According to r²SCAN+rVV10, a self-trapped hole in BaSr2As2 (space group P-3m1) has a self-trapping energy of 0.03 eV, a trap level above the valence band edge of 0.48 eV and a strain energy of the distorted lattice of 0.45 eV. At the HSE06 level, fluorine replacing oxygen in antiperovskite Ca3SnO shows a charge-state transition level (+1/0) referenced to the VBM of 0.37 eV and a charge-state transition level (+1/0) under the CBM of 0.00 eV. At the r²SCAN+rVV10 with HSE06 band edges level, Ba2ZnSb2 (space group Ibam, #72) shows a p-type limit of E_F − E_V of -0.42 eV and an n-type doping limit below the CBM of 0.05 eV. According to r²SCAN, a chemically disordered alloy of LuTa0.35Nb0.65O4 (space group C2/c, #15) has an enthalpy of mixing of 0.3 meV atom⁻¹, a mixing enthalpy interaction parameter of 0.008 eV per shared site, a density of 8.47 g/cm3 and a volume in excess of the Vegard's law prediction of 0.0 %. According to r²SCAN, BaMg3SiN4 (space group I41/a) has a minimum silicon–nitrogen bond distance d_min of 1.77 Å, a minimum magnesium–nitrogen bond distance d_min of 2.03 Å and a minimum barium–nitrogen bond distance d_min of 2.73 Å. According to r²SCAN+rVV10, ordered ZnTe0.75Se0.25(1 1 0) surface (space group P-43m, #215) (top layer Zn2Te2, then Zn2TeSe, from the bulk band edges) has an electron affinity χ of 3.9 eV. According to r²SCAN, LaMoAsO(1 0 1) surface (space group P4/nmm, #129) (top layer La, then MoO) has an outward relaxation of surface La atoms relative to the slab center of -0.02 Å. At the r²SCAN with HSE06 band edges level, a ruthenium vacancy in Ta2RuPtSn2 (space group I-42d, #122) (remark: further charges may be stable) shows a number of unpaired electrons in the +2 charge state of 0.00 and a number of unpaired electrons in the +1 charge state of 1. According to HSE06, silver replacing titanium in rutile (titanium dioxide) has a charge-state transition level (-2/-3) referenced to the VBM of 1.86 eV and a charge-state transition level (-2/-3) under the CBM of 1.54 eV. According to r²SCAN+rVV10 with HSE06 band edges, O on Te's site in Cs2Te3 (space group Cmc21) (site 8b at 0.25 0.33 0.85, in the growth that favours it most) (remark: further charges may be stable) has a defect formation energy E^f for a mid-gap Fermi level of 1.14 eV. At the r²SCAN+U level, Sr2Co2O5 (space group Ima2) shows a minimum cobalt–oxygen bond distance d_min of 1.81 Å and a minimum strontium–oxygen bond distance d_min of 2.43 Å. At the r²SCAN level, Ca5In2N4(1 0 0) surface (space group Cmce, #64) (top layer Ca5In2N4, then Ca5In2N4) shows a surface energy per unit area of 0.7 J/m2. According to r²SCAN, a random alloy of GdGa0.125Sc0.875O3 (space group Pnma) has an enthalpy of mixing of 3.3 meV atom⁻¹, a mixing enthalpy interaction parameter of 0.152 eV per shared site, a net magnetic spin moment μ_spin of 0.00 Bohr magnetons per atom, a density of 6.81 g/cm3 and a volume in excess of the Vegard's law prediction of 0.0 %. According to r²SCAN, the (100) surface of Y5Ru2 (space group C2/c) (ending in Y over Ru) has an outward relaxation of surface Y atoms relative to the slab center of -0.10 Å. At the r²SCAN level, Ru and Si on each other's sites in YRuSi (space group Pnma) (charge: 0) shows an antisite pair formation energy (nearby sites) of 2.61 eV. At the DD-RSH-CAM level, a gallium antisite on the tellurium site in Sc3GaTe6 (space group Cmc2_1, #36) (Wyck. 4a, frac. coords. 0 0.46 0.8) (remark: further charges may be stable) shows a charge-state transition level (+3/+1) referenced to the VBM of 0.24 eV, a charge-state transition level (+3/+1) under the CBM of 0.81 eV, a charge-state transition level (+1/0) referenced to the VBM of 0.89 eV, a charge-state transition level (+1/0) under the CBM of 0.16 eV, a charge-state transition level (0/-1) referenced to the VBM of 0.94 eV and a charge-state transition level (0/-1) under the CBM of 0.11 eV. At the r²SCAN+rVV10 with HSE06 band edges level, C on As's site in SrCa8As6 (space group R-3) (in the growth that favours it most) shows a formation energy E_f of the defect with charge +1 for a Fermi level at the top of the valence band of 2.31 eV, a formation energy E_f of the defect with charge 0 for a Fermi level at the top of the valence band of 2.52 eV and a formation energy E_f of the defect with charge -1 for a Fermi level at the top of the valence band of 3.46 eV. According to HSE06, a zinc vacancy in ordered Cd0.25Zn0.75S (space group P-43m, #215) has a charge-state transition level (+2/0) referenced to the VBM of 0.65 eV, a charge-state transition level (+2/0) under the CBM of 2.29 eV, a charge-state transition level (0/-2) referenced to the VBM of 1.03 eV and a charge-state transition level (0/-2) under the CBM of 1.90 eV. At the r²SCAN with HSE06 band edges level, chlorine replacing oxygen in Zr3O3N2 (space group Cmcm, #63) (8f site at (0, 0.04, 0.12)) shows a charge-state transition level (+1/0) referenced to the VBM of 3.43 eV, a charge-state transition level (+1/0) under the CBM of 0.65 eV, a charge-state transition level (0/-1) referenced to the VBM of 3.68 eV and a charge-state transition level (0/-1) under the CBM of 0.40 eV. According to r²SCAN+rVV10, Tb6FeBi2(10-10) surface (space group P-62m, #189) (top layer Tb, then Bi and Tb) has an isotropic surface stress f (tensile positive) of 0.0 N/m. According to r²SCAN, magnesium heptaboride(1 1 0) surface (space group Imma, #74) (top layer half a plane of B, then B, from the bulk band edges) has a valence band maximum below the vacuum level of 5.1 eV. According to r²SCAN, Pb2NbO2(SeO3)2Cl(1 0 0) surface (space group P2_1, #4) (top layer O, then Se) has a surface energy per unit area of 0.3 J/m2. According to r²SCAN+rVV10 with HSE06 band edges, silicon replacing gallium in Ga2TeS2 (space group I4_1md, #109) (at the chemical potential limit most favorable to the defect) (remark: further charges may be stable) has a formation energy E_f of the defect with charge +1 for a Fermi level at the top of the valence band of -0.64 eV and a formation energy E_f of the defect with charge -1 for a Fermi level at the top of the valence band of 3.84 eV. According to r²SCAN, Pr2Zn6Ge3(0001) surface (space group P-62m, #189) (top layer Zn3Ge3, then Pr2Zn3 and, on the other side, top layer Pr2Zn3, then Zn3Ge3) has an average surface energy of 1.27 J/m2 and a directionally averaged mean tensile surface stress f of 1.6 N/m.